Calculated properties

Calculations on HfSiC₂ (R3m) (+2% biaxial strain in the (0001) plane, other dimensions held) with DFT (PBEsol) yield an energy difference ΔE with respect to the unstrained lattice of 12.10 meV atom⁻¹ and a mean in-plane stress (negative in compression) of 7.208 GPa.

With Stillinger-Weber (force field), we obtain for Hg₂SSe (P3m1) (+1.5% uniaxial strain along [0001], other dimensions held) an energy difference ΔE with respect to the unstrained lattice of 1.758 meV atom⁻¹ and a uniaxial normal stress (compression negative) of 1.389 GPa.

Calculations on CoCu (Pmm2) (+0.75% biaxial strain in the (001) plane) with PET-OMat-S (machine-learned potential) yield an energy difference ΔE with respect to the unstrained lattice of 1.215 meV atom⁻¹ and a mean in-plane stress (negative in compression) of 2.271 GPa.

Calculations on CdHfAs₂O₈ (I4̄m2) (-0.8% biaxial strain in the (001) plane) with DFT (PBEsol) yield an energy difference ΔE with respect to the unstrained lattice of 1.497 meV atom⁻¹ and a mean in-plane stress (negative in compression) of -2.123 GPa.

With DFT (PBE), we obtain for Re₂MoO₉ (P4/mmm) (-3% uniaxial strain along [110], other dimensions held) (remark: doubtful) an energy difference ΔE with respect to the unstrained lattice of 16.38 meV atom⁻¹.

Calculations on rutile GeO₂ (P4₂/mnm) (+1.5% uniaxial strain along [001], other dimensions held) with DFT (LDA) yield an energy difference ΔE with respect to the unstrained lattice of 3.412 meV atom⁻¹ and a uniaxial normal stress (compression negative) of 7.915 GPa.

With SevenNet-0 (machine-learned potential), we obtain for CdMgGa₄O₈ (F4̄3m) (-2% biaxial strain in the (001) plane) an energy difference ΔE with respect to the unstrained lattice of 4.286 meV atom⁻¹ and a mean in-plane stress (negative in compression) of -3.059 GPa.

With DFT (PBEsol), we obtain for Cs₂PtI₆ (Fm3̄m) (+2.4% biaxial strain in the (111) plane) an energy difference ΔE with respect to the unstrained lattice of 2.908 meV atom⁻¹ and a mean in-plane stress (negative in compression) of 0.453 GPa.

With PET-OMAD-S (machine-learned potential), we obtain for hcp Hf (P63/mmc) (+2% uniaxial strain along [11-20], other dimensions held) an energy difference ΔE with respect to the unstrained lattice of 4.013 meV atom⁻¹ and a uniaxial normal stress (compression negative) of 2.787 GPa.

Calculations on a sheet of TiSn2S3Se3 (-0.5% uniaxial strain along a shortest lattice vector) with PET-MAD-S 1.6+D3(BJ) (machine-learned potential) yield an energy difference ΔE with respect to the unstrained lattice of 0.140 meV atom⁻¹ and a uniaxial membrane stress (negative in compression) of -0.278 N/m.

Calculations on NiAg (R-3m) (+3% biaxial strain in the (11-20) plane, other dimensions held) with EAM (force field) yield an energy difference ΔE with respect to the unstrained lattice of 21.89 meV atom⁻¹ and a mean in-plane stress (negative in compression) of 7.491 GPa.

Calculations on a free-standing 2D crystal of MoSeTe (+3% uniaxial strain along a shortest lattice vector) with PET-OMAD-S (machine-learned potential) yield an energy difference ΔE with respect to the unstrained lattice of 8.277 meV atom⁻¹ and a uniaxial membrane stress (negative in compression) of 2.663 N/m.